DFT results

| formula | space group | method | theoretical band gap [eV] | experiment |
|---|---|---|---|---|
| Cu<sub>2</sub>SrGeS<sub>4</sub> | #121 | PBEsol+D3(BJ) | 0.4 | Cu2SrGeS4 (trigonal): band gap = 2.8 eV |